First-principles data

rVV10 run on NbW3S6Se2 [No. 187], neutral selenium on the tungsten site (site 2 of 2), 36-atom cell finished: density of electronic states g(E) within roughly 0.4 eV on either side of the Fermi level = 0.309 states/eV per atom
PBEsol run on strontium yttrium silver selenide SrYAgSe3 [No. 63], sulfur atom occupying a selenium lattice site (5-fold site), 1 in 18 finished: substitution energy E_sub = -0.21 eV
HSE06 run on tetragonal perovskite BaTiO3, zirconium atom occupying a titanium lattice site, 1 in 8 finished: lattice parameter a = 3.989 angstrom, unit cell dimension c = 4.102 angstrom, mean distance between the dopant and its 6 nearest neighbours = 2.093 angstrom, per-atom volume change ΔV/V_0 = 1.481 %
r2SCAN run on TiAu2 [I4/mmm], Mg substituting for Au, 1 in 18 finished: substitution energy E_sub = 0.66 eV
mBEEF run on strontium nickel silicide SrNi3Si2 [No. 194], neutral boron at an interstitial site, 36-atom cell, from the pure elements (remark: doubtful: it includes the strain energy of another functional's geometry) finished: ΔE_f = 1.80 eV
HSE06 run on Zr-Pd-Zn compound ZrPd5Zn4 [No. 123], (110)-oriented surface, 8.5 Å film finished: work function Φ = 4.32 eV
M06-SX run on monoclinic ZrMo2O8 [No. 15], tungsten atom occupying a molybdenum lattice site, 1 in 8 finished: calculated largest spacing between adjacent energy levels near the Fermi level = 5.033 eV, calculated energy gap between occupied and unoccupied states = 5.033 eV
HSE06 run on yttrium cadmium selenide Y2CdSe4 [No. 141], chlorine atom occupying a selenium lattice site, 1 in 16 finished: calculated largest spacing between adjacent energy levels near the Fermi level = 1.589 eV, calculated energy gap between occupied and unoccupied states = 0.000 eV
HSE06 run on Ca-La-Y-Ag compound CaLaYAg [No. 99], (110)-oriented surface, 7.7 Å film (remark: doubtful: it includes the strain energy of another functional's geometry) finished: surface energy per unit area = 0.69 J m⁻²
PBEsol run on Sb4SiSe4S4 [Imm2] (remark: doubtful) finished: electron effective mass = 0.25 m₀
r2SCAN run on Sc3Zr3FeBi2 [P-62m], W substituting for Zr, 16.7% W (remark: doubtful: the cells may differ in a second way, such as a distortion that only some of them made, so their differences needn't come from the stated change) finished: density of electronic states g(E) within roughly 0.4 eV on either side of the Fermi level = 0.867 states/eV per atom
r2SCAN run on lead titanium oxide Pb2Ti3O8 [No. 12], (110)-oriented surface, 10.6 Å film finished: CBM depth below vacuum = 2.95 eV
LDA run on Sc-Pd-Ag compound ScPdAg [No. 63], (010)-oriented surface, 13.7 Å film finished: work function Φ = 4.33 eV
r2SCAN run on Ti-In compound Ti5In [No. 65], (100)-oriented surface, 8.2 Å film finished: average nearest-neighbor distance = 2.780 angstrom, slab thickness between the outermost nuclei = 6.668 angstrom, smallest interatomic separation = 2.738 angstrom
HSE06 run on yttrium lutetium oxide YLuO3 [No. 148], (0001)-oriented surface, 19.8 Å film finished: calculated band gap = 3.47 eV
PBEsol run on gold indium antimonide Au4InSb [No. 13], neutral indium on the gold site (site 2 of 2), 24-atom cell, from the pure elements finished: ΔE_f = 0.15 eV